Simulation summary

orthorhombic MgCd2S3 [Cmc21]; r2SCAN+D3(BJ); V/N 24.1 Å³/atom
monoclinic Ca4Si2SeS7 [Pm]; r2SCAN+D3(BJ); m_h* (harmonic average over directions) 1.045 m0
tetragonal HfTiZn [P4/nmm]; DFT (PBEsol) (remark: without LO-TO splitting); maximum zone-center phonon frequency (no LO-TO splitting) 252 1/cm
α-Bi2SeO5, uniaxial [001] strain of -0.8%; rVV10 (remark: without LO-TO splitting); maximum zone-center phonon frequency (no LO-TO splitting) 745 1/cm